Simulation summary

CpIr(COD)/O₃/H₂ thermal ALD process for Ir on Ir(100), doses: 10 Pa for 2 s then 100 Pa for 10 s then 100 Pa for 10 s, with 5 s purges, cod: 1,5-cyclooctadiene / a mean-field microkinetic model on rev-vdW-DF2 (worse than guessing on published processes) (remark: this model missed its lab check; the model has no sink for the precursor's carbon, so any that stays limits growth; self-limited growth) / net Ir growth per cycle (300 °C) 1.6 atoms/nm²